First-principles data

| Formula | Space group | Case | Functional | Remark | Result |
|---|---|---|---|---|---|
| GeSi3O8 | C2/m | +2% uniaxial strain along [001] | DFT (r2SCAN) | - | theoretical band gap 4.93 eV |
| Fe₂Pd | P-6m2, #187 | - | AM05 | doubtful: it includes the strain energy of another functional's geometry | E_form 0.19 eV atom⁻¹ |